{"compound": "3C-SiC", "system": "point defect Fe_Si, uncharged defects, concentration 1×10^20 cm^-3", "method": "r2SCAN + T-matrix and Boltzmann transport", "remark": "this method missed its lab check; may not be converged in the phonon mesh", "reduction in lattice thermal conductivity at room temperature [%]": 43, "increase in inverse thermal conductivity at room temperature [m K/kW]": 1.5}